{"compound": "reaction Ru(Me-amd)2* → Ru(CH3NC(CH2)NCH3)(Me-amd)* + H* on Ru(10-11)", "system": "Me-amd: N,N'-dimethylacetamidinate", "method": "harmonic transition-state theory on rev-vdW-DF2", "remark": "this method missed its lab check on barriers", "log10 of the forward rate constant in s⁻¹ (200 °C)": 11.5, "log10 of the forward rate constant in s⁻¹ (300 °C)": 11.7, "log10 of the forward rate constant in s⁻¹ (400 °C)": 11.9, "log10 of the backward rate constant in s⁻¹ (300 °C, per site at unit coverages)": 6.8}
{"compound": "MoO(OH)* + H* → MoO* + H2O* on Mo(110)", "method": "harmonic transition-state theory on r2SCAN+rVV10//rev-vdW-DF2", "remark": "the same calculation in rev-vdW-DF2 missed its lab check on barriers; the saddle is only one stage's, and another may be higher; DFT didn't follow the whole path", "log10 of the forward rate constant in s⁻¹ (200 °C, per site at unit coverages)": -8.1, "log10 of the forward rate constant in s⁻¹ (300 °C, per site at unit coverages)": -4.2, "log10 of the forward rate constant in s⁻¹ (400 °C, per site at unit coverages)": -1.5, "log10 of the backward rate constant in s⁻¹ (300 °C, per site at unit coverages)": 10.0}